Computed values

With r2SCAN+D3(BJ), we obtain for a MoTa<sub>4</sub>(100) slab in I4/m (14.6 Å thin film) an E<sub>vac</sub> − E<sub>F</sub> of 4.03 eV.